Simulation summary

| compound | symmetry | system | theory | remark | result |
|---|---|---|---|---|---|
| oxygen atom transfer from adsorbed RuO(Me-amd) to the Ru(10-11) surface leaving adsorbed Ru(Me-amd) | - | Me-amd: N,N'-dimethylacetamidinate | harmonic transition-state theory on rev-vdW-DF2 | this method missed its lab check on barriers | log10 of the forward rate constant in s⁻¹ (200 °C) 9.5; log10 of the forward rate constant in s⁻¹ (300 °C) 10.1; log10 of the forward rate constant in s⁻¹ (400 °C) 10.6; log10 of the backward rate constant in s⁻¹ (300 °C, per site at unit coverages) 9.9 |
| gas-phase oxidative addition Pt(acac)2 + NH3 → PtH(acac)2(NH2) | - | acac: acetylacetonate | r2SCAN-D4//ωB97X-D3(BJ) | the same calculation in ωB97M-V missed its lab check on transition metals' reaction enthalpies; a species has a lower, rearranged form | reaction enthalpy at 298 K 65.5 kJ/mol |
| diffusion of the Ni self-interstitial along the Σ9 (221)[1-10] symmetric tilt grain boundary in CsCl-type NiAl | - | - | RPBE | not checked against measurements | segregation energy from the same defect in bulk NiAl (negative if bound) -3.63 eV |
| alpha-quartz silica | - | complex formed by oxygen-site fluorine and silicon-site aluminum, charge -1, spin 1/2, about C1 symmetry, nucleus: O with 1 Si at 1.57 Å and 1 Al at 1.72 Å, 3.76 Å from the atom with the most spin | HSE06 hybrid DFT | this charge is never the stable one | isotropic ¹⁷O hyperfine coupling a -6.38 MHz; axial ¹⁷O hyperfine coupling b (A∥ = a + 2b) -1.63 MHz; quadrupole coupling eQVzz/h of ¹⁷O -3.89 MHz; field-gradient asymmetry η 0.27; net spin on the atom (in its Voronoi cell) 0.013 electrons; net s spin on the atom (in its PAW sphere) 0.001 electrons |
| reaction Ta((CH3)3CN)(NH2)* → Ta((CH3)3CN)* + NH2* on N-terminated ε-TaN(10-11) | - | - | RPBE//rev-vdW-DF2 | this method puts whole depositions too far uphill | reaction energy (each species adsorbed separately) 0.42 eV |
| amorphous silicon oxycarbide with 9% C and no H (modelled as Si42C10O64) | - | reaction Si-C + NH3 → Si-NH2 + H-C of one molecule with one Si-C bond, at the bond with the lowest transition state found | PBE0-D3(BJ) on r2SCAN+rVV10 geometries | barely checked against measurements; the glass is a bond-switching model; probably about 0.2 eV too low, to judge by coupled cluster on molecules | activation barrier (from the molecule's lowest state beside the bond) 0.93 eV |
| silicon (Si) | No. 194 | slip on (10-10) with slip vector [0001], between atomic planes 2.21 Å apart | LDA on r2SCAN geometries | not checked against measurements | unstable stacking fault energy (relaxed only along the normal) 1235 mJ/m² |
| decomposition of surface-bound CH3CH2OH to surface-bound CH3CHOH and H on Rh(111) with 6.0 coadsorbed Cl atoms per nm² | - | 1.01 nm² cell | rev-vdW-DF2 | this method missed its lab check on clean surfaces' barriers; any barrier to entering the layer is left out | energy of the transition state relative to the gas-phase reactant -0.04 eV |
| O interstitial defect in a low-density amorphous InGaZnO4 network (5.24 g cm⁻³) | - | at a site where it rests at charge 0 as a peroxide ion, with O bonded to In at 2.15 Å, In at 2.43 Å, and O bonded to In at 2.15 Å, In at 2.23 Å, Fermi level at the conduction band minimum, against ½O2 | HISS | a learned potential made the glass; not checked against measurements, and a related check on crystals missed; one site in one model; includes a lasting rearrangement of the glass | formation energy (charge -2) -1.97 eV |
| hexafluoroacetylacetone (enol) adsorbed on bare Co(0001) | - | coverage 0.68 per nm², intact | vdW-DF2 | - | shortest bond from adsorbate C to surface Co 2.06 Å |
| amorphous HfO2 with 6.7 F per nm² | - | full inhibitor layer of aniline (bound by aniline → aniline*), 1.19 nm² cell, 3.3 molecules per nm² | transition-state theory on rev-vdW-DF2//r2SCAN+rVV10 | r2SCAN+rVV10 missed its lab check on layers' densities and losses; one patch of a glass that a learned potential made; the slab has a lower form | log10 of the rate constant of molecular desorption in s⁻¹ (150 °C) 8.5; log10 of the rate constant of molecular desorption in s⁻¹ (250 °C) 10.3; log10 of the rate constant of molecular desorption in s⁻¹ (350 °C) 11.4; log10 of the rate constant of molecular desorption in s⁻¹ (450 °C) 12.2 |
| an extra Co atom in hydrogenated amorphous silicon nitride (SiN:H) with 20% H | - | mean over cells' lowest sites | PBEsol on r2SCAN geometries | not checked against measurements; the glass is a bond-switching model | transition level above valence band (+1/0) 1.36 eV |
| C2H6 adsorbed on Si-terminated NbSi2(10-12) | - | - | r2SCAN+rVV10//rev-vdW-DF2 | the same calculation in rev-vdW-DF2 missed its lab check | adsorption energy (negative if bound) -0.23 eV; formation energy (against CH4(g) and H2(g)) 0.58 eV |
| AlCu | No. 12 | native copper interstitial, cell with β = 125° | PBEsol + transition-state theory with r2SCAN vibrations | the same calculation in r2SCAN missed its lab check on diffusion in compounds; the path runs obliquely to this direction | log10 of the defect's own diffusion coefficient in cm²/s at 300 °C (along c) -15.3 |
| Al4CoLa | No. 51 | r2SCAN structure, axes b < c < a | HSE06 + Boltzmann transport with a constant mean free path | not checked against measurements | transverse orbital magnetoresistance Δρ/ρ (averaged over three axes, with field times mean free path at 100 T nm) 4.5 %; transverse orbital magnetoresistance Δρ/ρ (averaged over three axes, with field times mean free path at 1000 T nm) 110 %; longitudinal orbital magnetoresistance Δρ/ρ (averaged over three axes, with field times mean free path at 100 T nm) 1.2 %; longitudinal orbital magnetoresistance Δρ/ρ (averaged over three axes, with field times mean free path at 1000 T nm) 9.1 % |
| amorphous Si3N4, surface groups: 4.3 NH2/nm² + 4.3 NH/nm² | - | reaction butanal → C4H8O* (in which the surface's Si-N bond parts), 1.16 nm² cell | r2SCAN+rVV10 | not checked against measurements; its edge-sharing tetrahedra may be unusually reactive; one patch of a glass that a learned potential made; the slab has a lower form | reaction energy (from the separated reactants to the adsorbed products) -1.63 eV |